{"compound": "TlYSeS", "space_group": "P-6m2", "method": "r2SCAN+rVV10", "formation energy per atom [eV/atom]": -1.67}